Formula & Symmetry & Case & Method & Remark & Electronic density of states near the Fermi level (within about 0.2 eV) [states/eV per atom] \\
\hline
ScAuSn$_{5}$ & P4/mmm, tetragonal & in the unit cell of ScAuIn$_{5}$ & PBEsol & doubtful & 0.684 \\